Within DFT-PBEsol, MnHI in P6$_{3}$/mmc, #194 is found to have a largest local spin magnetic moment μ$_{spin}$ of 4.549 Bohr magnetons.
the tin zirconium tungsten selenide SnZrWSe$_{6}$ in P3m1, #156 was studied in rev-vdW-DF2, where its cell volume per atom equals 23.9 Å³ per atom.
MnSc$_{3}$BC$_{3}$ in Cm, #8 was studied in DFT (LDA) (remark: doubtful: it includes the strain energy of another functional's geometry), where its E$_{f}$ equals -0.50 eV atom⁻¹.
Within DFT-PBE, MgCr4O8 in F-43m (+1% biaxial strain in the (001) plane) is found to have a cell volume per atom of 11.2 Å³ per atom.
intermetallic W$_{3}$Mo$_{3}$Co$_{7}$ in R3m, #160 (+3% uniaxial strain along [0001]) was studied in DFT-PBEsol, where its calculated band-gap energy equals 0.00 eV.
Within DFT-PBE, ordered Cs$_{1.5}$K$_{0.5}$AgSb in Pm, #6 (-3% biaxial strain in the (001) plane) is found to have a strain-induced change in total energy of 2.788 meV atom⁻¹ and an average of the two in-plane principal stresses (tension taken as positive) of -0.347 GPa.
Within PBE+D3(BJ), beta-GaSe in P63/mmc is found to have a minimum optical phonon frequency ω$_{min}$ at the Γ point (imaginary modes negative) of 19.09 cm^-1.
Si3Ge5 in Pm (+2% biaxial strain in the (010) plane) was studied in Tersoff (force field), where its cell volume per atom equals 22.2 Å³ per atom.